Within DFT (r2SCAN), GeSi7 (space group P3m1) is found to have a length of lattice vector a of 3.848 Å, a unit-cell edge length c of 12.72 Å, a mass per unit volume of 2.740 g cm⁻³, a mean nearest-neighbor separation of 2.361 Å, a shortest Ge nearest-neighbour distance of 2.375 Å and a maximum distance from Ge to its first-shell neighbors of 2.412 Å.